First-principles data

clean α-Al<sub>2</sub>O<sub>3</sub>(0001) surface, surface Al atom (bonded to 3 O, and to O of the adsorbate; 0.4 Å above the adsorbate-free surface's top heavy atom) beside reacted acetylacetone (enol) (split into C5H7O2 (on Al) and H (on O)), coverage 0.73 × 10¹⁴ cm⁻²
functional: HSE06 ΔSCF on r2SCAN+rVV10 geometries
remark: its calibration, in a metal, may not carry over; other products may be lower
core-level Al 2p3/2 binding energy (from the vacuum level of the adsorbate-free surface, calibrated to one measured line): 78.54 eV

clean RuAl(110) surface, surface Al atom (bonded to 6 Ru and 3 Al, and to S of the adsorbate; level with the adsorbate-free surface's top heavy atom) beside adsorbed atomic S, coverage 1.00 × 10¹⁴ cm⁻²
functional: PBEsol ΔSCF on r2SCAN+rVV10 geometries
remark: its lab check passed, but had no case like this; its calibration, in a metal, may not carry over
core-level Al 2p3/2 binding energy (from the Fermi level, calibrated to one measured line): 72.23 eV